Simulation summary

zinc-blende MgSe(110) surface, film 4.2 angstroms in thickness by vdW-DF → γ_surf 0.5 J m-2
orthorhombic In2YN3(001) surface (Immm), film 10.0 angstroms in thickness by r2SCAN meta-GGA (remark: doubtful: it includes the strain energy of another functional's geometry) → γ_surf 2.3 J m-2
β-NaS(11-20) surface, film 6.8 angstroms in thickness by SevenNet-l3i5 (machine-learned potential) → γ_surf 0.4 J m-2
Ag (Fm-3m), (001) surface, 8.1 Å film by SCC-DFTB (tight binding) → γ_surf 1.2 J m-2; vs experiment: Ag (Fm-3m): mean surface energy = 1.14 J/m² (crystal-vapour)
hexagonal AlBaSi(11-20) surface (P-6m2), film 6.4 angstroms in thickness by DFT-LDA (remark: doubtful: it includes the strain energy of another functional's geometry) → γ_surf 1.0 J m-2
rhombohedral Al2InBSb4(11-20) surface (R3m), film 10.5 angstroms in thickness by DFT (PBE) (remark: doubtful: it includes the strain energy of another functional's geometry) → γ_surf 0.3 J m-2
tetragonal KH2N(100) surface (P42/ncm), film 7.4 angstroms in thickness by DFT (PBEsol) → γ_surf 0.1 J m-2
wurtzite AlN (P63mc), (10-10) surface, 5.4 Å film by PET-OMAD-S (machine-learned potential) → γ_surf 2.1 J m-2
NbAs2 (C2/m), (110) surface, 9.3 Å film by DFT (PBE) (remark: doubtful: it includes the strain energy of another functional's geometry) → γ_surf 1.3 J m-2
r-Al2Ti(001) surface, film 18.1 angstroms in thickness by DFT (PBE) → γ_surf 1.7 J m-2
TiMoN2O2 (C2/m), (001) surface, 18.9 Å film by MACE-MPA-0 (machine-learned potential) → γ_surf 0.2 J m-2
antifluorite Li2Se (Fm-3m), (111) surface, 10.3 Å film by SCAN → γ_surf 0.4 J m-2
L12 PdFe3(111) surface, film 4.3 angstroms in thickness by MACE-MPA-0 (machine-learned potential) → γ_surf 1.7 J m-2
orthorhombic Ga3PAsSb(100) surface (Imm2), film 8.2 angstroms in thickness by DFT (PBE) → γ_surf 0.5 J m-2
Mo (Im-3m), (110) surface, 6.6 Å film by MEAM (force field) → γ_surf 2.8 J m-2; vs experiment: Mo (Im-3m): mean surface energy = 1.96 J/m² (solid-vapor, at the melting point)
NiO (Fm-3m), (001) surface, 10.2 Å film by PET-OMat-S (machine-learned potential) (remark: not the ground state) → γ_surf 0.9 J m-2